{"compound": "PdTlF3", "space_group": "Fd-3m, No. 227", "method": "r2SCAN meta-GGA", "maximum local magnetic moment [μB]": 1.37, "saturation magnetic polarisation Js [T]": 0.00, "energy by which FM order is favored over the best competing order [meV per magnetic atom]": -65}
{"compound": "Co2GdB2", "space_group": "I4/mmm, No. 139", "method": "r2SCAN meta-GGA", "maximum local magnetic moment [μB]": 7.06, "saturation magnetic polarisation Js [T]": 1.38, "spin polarization ratio at the Fermi energy (absolute value) [%]": 6, "energy by which FM order is favored over the best competing order [meV per magnetic atom]": 3, "lab value": "saturation moment per atom = 1.4 μB (single crystal)"}
{"compound": "Na2LiNbF6", "space_group": "P21/c", "method": "r2SCAN meta-GGA", "maximum local magnetic moment [μB]": 0.99, "saturation magnetic polarisation Js [T]": 0.19, "energy by which FM order is favored over the best competing order [meV per magnetic atom]": 0.0}
{"compound": "VBr2Cl", "space_group": "Fddd, No. 70", "method": "r²SCAN+U+rVV10", "maximum local magnetic moment [μB]": 1.81, "saturation magnetic polarisation Js [T]": 0.00, "energy by which FM order is favored over the best competing order [meV per magnetic atom]": -2}